First-principles data

| Crystal | System | Functional | Remark | ¹⁷O QCC (C_Q) [MHz] |
|---|---|---|---|---|
| In-Zn-O in the amorphous phase (In:Zn at. ratio 1:3) | O atom (bonded to 1 In and 3 Zn at 1.96 to 2.18 Å), no defects, quench #1 | LAK on r2SCAN geometries | such values missed their lab check; a learned potential made the glass; the sign means little, as η is near 1 | 1.50 |